Sr2Au (Pnma)
functional: r2SCAN
interband imaginary permittivity ε″ at 3 eV: 2.9
interband imaginary permittivity ε″ at 5 eV: 4.8

NbRuB (P-62m)
functional: r2SCAN
interband imaginary permittivity ε″ at 3 eV: 30
interband imaginary permittivity ε″ at 5 eV: 14